| Formula | Space group | Theory | Remark | Total magnetic moment per atom [μB/atom] |
|---|---|---|---|---|
| orthorhombic Al1 As1 Cs2 Li1 P1 | Pbam | r2SCAN+rVV10 | - | 0.0 |
| monoclinic lutetium pyrogermanate (Lu2Ge2O7) | C2/m | r2SCAN | - | 0.0 |
| hexagonal B12 Hg4 Sc7 | P-6m2 | r2SCAN | - | 0.0 |
| hexagonal Ni9 Re2 W1 | P63/mmc | r2SCAN | the magnetic order is undecided | 0.0 |
| orthorhombic Pb3 S1 Se2 | Pmmn | r2SCAN+rVV10 | - | 0.0 |
| orthorhombic Fe1 Ni1 Pt1 | Cmmm | r2SCAN | - | 1.5 |
| FeZr4Ru3Te4 | Pm | r2SCAN+rVV10 | - | 0.0 |
| rhombohedral Ba4 Ir3 O12 | R-3m | r2SCAN | - | 0.0 |